- LaFe4P12 (Im-3): r2SCAN meta-GGA formation energy -0.6 eV per atom
- MoSb2O8 (P21): r2SCAN meta-GGA formation energy -1.6 eV per atom
- CaHf3N4 (Cmmm): r2SCAN meta-GGA formation energy -1.9 eV per atom
- Na3Sb2Te2O12F (Cm): r2SCAN meta-GGA formation energy -1.6 eV per atom
- CrTiN2 (I41/amd): revTPSS formation energy -1.2 eV per atom
- Ca2SeS (P-6m2): r2SCAN meta-GGA formation energy -2.3 eV per atom
- La3Ge5 (P-62c): r2SCAN meta-GGA formation energy -0.9 eV per atom
- LiCuZnTe2 (P-4m2): HSE06 hybrid DFT formation energy -0.6 eV per atom
- BaLaNd2Au3 (Cmcm): r2SCAN meta-GGA formation energy -0.7 eV per atom
- Os2Ga5Si (Cmm2): r2SCAN meta-GGA formation energy -0.2 eV per atom
- Rb2Hf5TaN9 (Cm): r2SCAN meta-GGA formation energy -1.6 eV per atom
- W4CoB4 (C2/m): r2SCAN meta-GGA formation energy -0.4 eV per atom